{"formula": "AgMg23W7ReO48", "sg": "#1", "xc": "r2SCANh", "net magnetization [μB per atom]": 0.00}
{"formula": "Ni21Pd7B", "sg": "#148", "xc": "DFT-r2SCAN", "ρ_calc [g/cm^3]": 9.84, "formation energy with respect to competing phases [meV/atom]": 74, "energy of cohesion [eV per atom]": 4.55, "DOS(EF) [per eV per atom]": 1.18}
{"formula": "Li3Mo4O8", "sg": "P2", "xc": "r2SCAN+U", "largest site-resolved magnetic moment [Bohr magnetons]": 1.71, "μ0M [T]": 0.00, "energetic preference for ferromagnetism over the lowest-lying alternative ordering [meV per magnetic atom]": -156.7}
{"formula": "BaSc15Te16", "sg": "#164", "xc": "r2SCAN+rVV10", "net magnetization [μB per atom]": 0.00}
{"formula": "KBaZrNbO6", "sg": "#216", "xc": "DFT-r2SCAN", "ρ_calc [g/cm^3]": 5.47, "formation energy with respect to competing phases [meV/atom]": -10, "energy of cohesion [eV per atom]": 6.40}
{"formula": "PtAu2", "sg": "P-3m1", "case": "face: (0 1 1)", "xc": "DFT-r2SCAN", "surface energy of the most stable (011) termination [J m-2]": 0.88, "work function of the most stable (011) termination [eV]": 5.26}
{"formula": "LaLuTiO5", "sg": "#62", "xc": "r2SCAN, Reuss's bound at 300 K", "bulk modulus in the Reuss approximation at T = 300 K from the r2SCAN meta-GGA [GPa]": 121.7}
{"formula": "ordered GeSe0.5S1.5", "sg": "#137", "xc": "an optimally tuned hybrid with spin-orbit coupling", "calculated E_gap [eV]": 2.75}